Computed values

At the harmonic transition-state theory on optB88-vdW//rev-vdW-DF2 level, the reaction Ti(Cp)* + H* → Ti* + CpH* on Si/Ti-terminated C54-TiSi2(131) (axes a < b < c) (remark: the same calculation in rev-vdW-DF2 missed its lab check on barriers; only an estimate, as no saddle converged) shows a log10 of the forward rate constant in s⁻¹ at 200 °C, per site at unit coverages of -13.8, a log10 of the forward rate constant in s⁻¹ at 300 °C, per site at unit coverages of -9.0, a log10 of the forward rate constant in s⁻¹ at 400 °C, per site at unit coverages of -5.7 and a log10 of the reverse rate constant in s⁻¹ at 300 °C, per site at unit coverages of 5.9.
According to harmonic transition-state theory on RPBE//rev-vdW-DF2, the surface reaction AlH(CH3)2(ads) → Al(CH3)2(ads) + H(ads) on Al/Rh-terminated RhAl(110) initially covered with CH3 at 7.9 per nm² (1.01 nm² cell) (remark: the surface itself rearranges; the layer rearranges into a higher form than its reference, and a lower one may exist) has a log10 k_fwd (s⁻¹) at 200 °C of -1.9, a log10 k_fwd (s⁻¹) at 300 °C of 0.2, a log10 k_fwd (s⁻¹) at 400 °C of 1.8 and a log10 of the reverse rate constant in s⁻¹ at 300 °C, per site at unit coverages of 8.0.
According to harmonic transition-state theory on rev-vdW-DF2, the surface reaction CH2NHC_ads → CHNHC_ads + H_ads on CoSi2(110), Co/Si termination (remark: this method missed its lab check on barriers) has a log10 k_fwd (s⁻¹) at 200 °C of 8.8, a log10 k_fwd (s⁻¹) at 300 °C of 9.5, a log10 k_fwd (s⁻¹) at 400 °C of 10.1 and a log10 of the reverse rate constant in s⁻¹ at 300 °C, per site at unit coverages of 9.0.
At the harmonic transition-state theory on optB88-vdW//rev-vdW-DF2 level, CH2CCHC(ads) → CHCCHC(ads) + H(ads) on the Ir(100) surface (remark: the same calculation in rev-vdW-DF2 missed its lab check on barriers) shows a log10 k_fwd (s⁻¹) at 200 °C of 12.0, a log10 k_fwd (s⁻¹) at 300 °C of 12.2, a log10 k_fwd (s⁻¹) at 400 °C of 12.3 and a log10 of the reverse rate constant in s⁻¹ at 300 °C, per site at unit coverages of 6.7.
At the harmonic transition-state theory on rev-vdW-DF2 level, Al(CH3CH(CH2)CH3)2Cl* decomposition to Al(CH3CH(CH2)CH3)Cl* and CH3CH(CH2)CH3* on the Al-terminated (100) surface of NiAl (remark: this method missed its lab check on barriers) shows a log10 k_fwd (s⁻¹) at 200 °C of 8.2, a log10 k_fwd (s⁻¹) at 300 °C of 9.0, a log10 k_fwd (s⁻¹) at 400 °C of 9.5, a log10 of the reverse rate constant in s⁻¹ at 300 °C, per site at unit coverages of 4.2 and a log10 of the reaction probability per gas-surface collision at 300 °C of 0.0.
According to harmonic transition-state theory on RPBE//rev-vdW-DF2, chlorine transfer to the surface (MoCl5* → MoCl4* + Cl*) on Si-terminated Mo3Si(110) with an initial Si adatom density of 8.9 nm⁻² (1.35 nm² cell) (remark: it may split as it lands; further bonds break past the saddle) has a log10 k_fwd (s⁻¹) at 200 °C of 6.3, a log10 k_fwd (s⁻¹) at 300 °C of 7.3 and a log10 k_fwd (s⁻¹) at 400 °C of 8.1.
According to harmonic transition-state theory on optB88-vdW//rev-vdW-DF2, RhCl(CO)2* + B* -> Rh(CO)2* + BCl* on Rh (100) (remark: the same calculation in rev-vdW-DF2 missed its lab check on barriers) has a log10 of the forward rate constant in s⁻¹ at 200 °C, per site at unit coverages of 5.1, a log10 of the forward rate constant in s⁻¹ at 300 °C, per site at unit coverages of 6.5, a log10 of the forward rate constant in s⁻¹ at 400 °C, per site at unit coverages of 7.4 and a log10 of the reverse rate constant in s⁻¹ at 300 °C, per site at unit coverages of 7.5.
At the harmonic transition-state theory on optB88-vdW//rev-vdW-DF2 level, the reaction Mo(PhEt)2* → Mo(PhEt)* + PhEt* on Mo(110) precovered with 9.1 H per nm² (1.75 nm² cell, PhEt: ethylbenzene) (remark: the same calculation in rev-vdW-DF2 missed its lab check on clean surfaces' barriers; the path may rise further; only an estimate, as no saddle converged; may be too fast, as any rise to the separated fragments isn't counted) shows a log10 k_fwd (s⁻¹) at 200 °C of -0.4 and a log10 k_fwd (s⁻¹) at 300 °C of 1.9.
At the harmonic transition-state theory on RPBE//rev-vdW-DF2 level, the reaction Ru(Me-amd)2(CO)2* + O* → Ru(Me-amd)2(CO)* + CO2* on Ru(10-15) precovered with 5.9 O per nm² (1.69 nm² cell, Me-amd: N,N'-dimethylacetamidinate) (remark: the layer rearranges into a higher form than its reference, and a lower one may exist; the search may have missed a lower arrangement of the layer; the barrier may be too low, as DFT didn't follow the whole path; DFT didn't follow the whole path; may be too fast, as any rise to the separated fragments isn't counted) shows a log10 of the forward rate constant in s⁻¹ at 200 °C, per site at unit coverages of -5.4, a log10 of the forward rate constant in s⁻¹ at 300 °C, per site at unit coverages of -2.3 and a log10 of the forward rate constant in s⁻¹ at 400 °C, per site at unit coverages of -0.1.
According to harmonic transition-state theory on RPBE//rev-vdW-DF2, oxygen loss from adsorbed MoOCl (MoOCl* → MoCl* + O*) on the Mo/Si-terminated (110) slab of tetragonal MoSi2 (remark: the saddle has no imaginary mode on a rigid slab) has a log10 k_fwd (s⁻¹) at 200 °C of -2.3, a log10 k_fwd (s⁻¹) at 300 °C of 0.4, a log10 k_fwd (s⁻¹) at 400 °C of 2.2 and a log10 of the reverse rate constant in s⁻¹ at 300 °C, per site at unit coverages of 5.0.
According to harmonic transition-state theory on r²SCAN+rVV10//rev-vdW-DF2, the reaction Si2H6* → 2 SiH3* on Ni/Si-terminated NiSi(111) precovered with 1.9 Me-amd per nm² (1.54 nm² cell, Me-amd: N,N'-dimethylacetamidinate) (remark: the same calculation in rev-vdW-DF2 missed its lab check on clean surfaces' barriers; an adsorbed state may be short-lived; the search may have missed a lower arrangement of the layer; the barrier may be far too high, as the top wasn't joined to the reactant; getting through the layer probably has a higher barrier; no saddle, as the path falls straight to the products) has a log10 k_fwd (s⁻¹) at 200 °C of 7.7, a log10 k_fwd (s⁻¹) at 300 °C of 8.1 and a log10 k_fwd (s⁻¹) at 400 °C of 8.4.
According to harmonic transition-state theory on RPBE//rev-vdW-DF2, the dissociation AlH(Me-amd)* → AlH* + Me-amd* on the Al/Ru-terminated RuAl(110) surface (Me-amd: N,N'-dimethylacetamidinate) (remark: only an estimate, as no saddle converged) has a log10 k_fwd (s⁻¹) at 200 °C of -9.7, a log10 k_fwd (s⁻¹) at 300 °C of -6.2, a log10 k_fwd (s⁻¹) at 400 °C of -3.7 and a log10 of the reverse rate constant in s⁻¹ at 300 °C, per site at unit coverages of 6.8.
According to harmonic transition-state theory on r²SCAN+rVV10//rev-vdW-DF2, PtO(CH2CHCH2)(ads) → Pt(CH2CHCH2)(ads) + O(ads) on the Pt(111) surface (remark: the same calculation in rev-vdW-DF2 missed its lab check on barriers) has a log10 k_fwd (s⁻¹) at 200 °C of 12.5, a log10 k_fwd (s⁻¹) at 300 °C of 12.5, a log10 k_fwd (s⁻¹) at 400 °C of 12.5 and a log10 of the reverse rate constant in s⁻¹ at 300 °C, per site at unit coverages of 7.5.
According to harmonic transition-state theory on rev-vdW-DF2, the reaction Zr(CH3)2(Cp)* → Zr(CH3)2* + (Cp)* on Si-terminated ZrSi2(021) (axes c < a < b) (remark: this method missed its lab check on barriers; only an estimate, as no saddle converged) has a log10 k_fwd (s⁻¹) at 200 °C of -7.5, a log10 k_fwd (s⁻¹) at 300 °C of -3.9, a log10 k_fwd (s⁻¹) at 400 °C of -1.4 and a log10 of the reverse rate constant in s⁻¹ at 300 °C, per site at unit coverages of 1.5.
According to harmonic transition-state theory on optB88-vdW//rev-vdW-DF2, the reaction Zr(MeCp)2* + H* → Zr(MeCp)* + MeCpH* on Al-terminated D023-ZrAl3(110) (MeCpH: 1-methylcyclopentadiene) (remark: the same calculation in rev-vdW-DF2 missed its lab check on barriers; the saddle is only one stage's, and another may be higher; DFT didn't follow the whole path; an earlier saddle may be higher) has a log10 of the forward rate constant in s⁻¹ at 200 °C, per site at unit coverages of 4.5, a log10 of the forward rate constant in s⁻¹ at 300 °C, per site at unit coverages of 6.0, a log10 of the forward rate constant in s⁻¹ at 400 °C, per site at unit coverages of 7.0 and a log10 of the reverse rate constant in s⁻¹ at 300 °C, per site at unit coverages of 6.0.
At the harmonic transition-state theory on RPBE//rev-vdW-DF2 level, SiF4* scission to SiF3* + F* on Si-terminated PtSi (011) (axis convention b < a < c) precovered by 10.1 Si nm⁻² (1.58 nm² cell) (remark: the reactant is unbound in this method, so this means little) shows a log10 k_fwd (s⁻¹) at 200 °C of 0.6, a log10 k_fwd (s⁻¹) at 300 °C of 2.5 and a log10 k_fwd (s⁻¹) at 400 °C of 3.9.